Calculated properties

B1 MgO with 8 substitutional Cd on the Mg sublattice per 16-formula-unit supercell (one quasi-random cell, stress-free, space group P1, pseudocubic axes a ≤ b ≤ c) was studied in PBEsol on r²SCAN+rVV10 geometries (remark: not checked against measurements), where its mean Born effective charge of Cd along a equals 2.31 e, its mean Born effective charge of Cd along b equals 2.31 e, its mean Born effective charge of Cd along c equals 2.30 e, its mean Born effective charge of Mg along a equals 2.15 e, its mean Born effective charge of Mg along b equals 2.15 e and its mean Born effective charge of Mg along c equals 2.17 e.